DFT results

harmonic transition-state theory on rev-vdW-DF2 predicts that the reaction Mo(C6H6)2* → Mo(cyclo[CCHCHCHCHCH])(C6H6)* + H* on Mo(110) precovered with 11.4 H per nm² (in-plane cell area 1.75 nm²) (remark: this method missed its lab check on clean surfaces' barriers; the barrier may be too high, as the path starts above the reactants' lowest state; may be too fast, as any rise to the separated fragments isn't counted) has a log10(k1/s⁻¹), forward step, T = 200 °C of 5.5, a log10(k1/s⁻¹), forward step, T = 300 °C of 6.7 and a log10(k1/s⁻¹), forward step, T = 400 °C of 7.6.
r2SCAN molecular dynamics predicts that one impact of a neutral 5 eV H atom on bare (100) face of Si with tilted dimers in p(2×2) periodicity (incident along the normal, on a line that passes 1.79 Å from Si at the top and 0.84 Å from Si 1.4 Å below the top, slab at 0 K) (remark: the total energy wasn't well conserved; the slab is thin for this impact; one trajectory, not a mean) has a final KE of the retained atoms (t = 167 fs) of 1.01 eV, a potential energy change at the end of the simulation (167 fs) of 1.00 eV and an accumulated damping loss E_damp to the surrounding solid at the last time step (t = 167 fs) of 0.43 eV.
r2SCAN+rVV10 predicts that tetragonal (P42/nmc) HfO2 with C on 6.25% of the cation sites (stress-free, one quasi-random Hf30C2O64 cell) (remark: the tetragonal cell is distorted, and is tetragonal only on average; the cell is held, and may deform if free) has a mean Z* of C of 2.66 e, a mean Z* of Hf of 5.22 e and a mean Z* of O of -2.53 e.
scalar-relativistic CCSD(T) gives an isolated neutral N–Mg atom pair (lowest-energy state found, zero impact parameter, as a function of c.m. collision energy) (remark: not checked against measurements) a r_min(E = 3000 eV) of 0.1601 Å.
rev-vdW-DF2//r2SCAN+rVV10 predicts that the ligand transfer F* + BCl3 → Cl* + BFCl2, which hands Cl to the added Hf atom (originally bonded to 6 F) on HfF4(100) with one added HfF4 unit (1.52 nm² cell) (remark: not checked against measurements) has a pre-reaction adsorption energy, negative for a bound state of -0.58 eV, an overall reaction energy, separated reactants to separated products of -0.27 eV, a ΔE_rxn (separated reactants → adsorbed products, before desorption) of -0.45 eV and a desorption energy of the product molecule of 0.18 eV.
scalar-relativistic ωB97M-V predicts that an isolated neutral Cl–Xe atom pair (lowest-energy spin-unrestricted solution found) (remark: unlike r2SCAN's) has a twice the total spin projection (2S_z) at 0.25 Å of 3 and a twice the total spin projection (2S_z) at 0.6 Å of 1.
LAK on r2SCAN geometries predicts that an O atom (bonded to 1 In, 1 Ga and 1 Zn; to 1 In, 1 Ga and 2 Zn without the defect; 2.06 Å from the defect) at interstitial H (charge +1; as a hydroxyl; nearest metals Ga at 2.4 Å, Zn at 2.5 Å, In at 2.9 Å, Zn at 2.9 Å and Zn at 3.0 Å) in a-InGaZnO4 (low density, 5.24 g/cc) (remark: such values missed their lab check; a learned potential made the glass; includes a lasting rearrangement of the glass; the sign means little, as η is near 1) has a ¹⁷O quadrupole coupling C_Q (eQV_zz/h) of 3.89 MHz.
r2SCAN+rVV10 gives GaEt3 adsorbed on bare monoclinic ZrO2(-111) (molecular adsorbate, areal density 0.75 nm⁻²) (remark: not checked against measurements) an E_ads (negative for stable adsorption) of -1.83 eV.
r2SCAN ΔSCF on r2SCAN+rVV10 geometries predicts that a Si atom (in CH3Cl2Si; bonded to C and 2 Cl, and to Si of the surface) of reacted SiMeCl3 (split into CH3Cl2Si (on Ni and Si) and Cl (on Si)) on bare NiSi(010), in the setting Pnma, whose b is the shortest axis (coverage 0.89 per nm²) (remark: its lab check passed, but had no case like this; the thin slab distorts; the surface is metastable, as it has a lower form; other products may be lower) has a BE(Si 2p3/2) relative to the Fermi edge with single-line experimental calibration of 101.37 eV, a binding energy offset of the silicon 2p3/2 photoemission peak from the substrate's own peak of 1.80 eV, a ΔBE_initial(Si 2p3/2) vs. substrate peak of 0.83 eV and a final-state component of the Si 2p3/2 CLS (referenced to the substrate line) of 0.97 eV.
ωB97X-D3(BJ) predicts that gaseous Rh(PF3)⁻ (singlet, anion of: (trifluorophosphine)rhodium) has a distance between the rhodium and phosphorus atoms of 1.986 Å.
DD-r2SCAN predicts that a germanium-for-lanthanum substitution neighboring a missing lanthanum atom (GeLa–VLa) in hexagonal La2O3 (lowest-energy structure taken separately for each charge) (remark: not checked against measurements) has a lowest of the three principal elastic dipole components, charge -2, Fermi level pinned to the VBM (positive = lattice dilation) of -9.0 eV, an intermediate principal double-force moment of the defect (elastic dipole, positive = expansive), charge -2, Fermi level at the top of the valence band of -4.4 eV and a highest principal component of the elastic dipole tensor, P_max (charge state -2, Fermi level at the valence band maximum, positive for expansion of the host) of 2.2 eV.
r2SCAN+rVV10 gives one CH4 molecule in low-density amorphous form of SiO2 (in the ring of 9 Si and 9 O forming one cell's limiting constriction, whose centre lies 2.62 Å from the nearest atom of the undistorted network, shortest contact 2.24 Å for H···O) (remark: the glass is a bond-switching model) a jump length across the barrier of 4.8 Å, a max net atomic shift over the hop (glass atoms only) of 0.1 Å, an energy barrier for that single jump from its higher-energy side at coarser settings of 0.18 eV and a diffusion barrier of that individual hop from its more stable site, with coarser settings of 0.29 eV.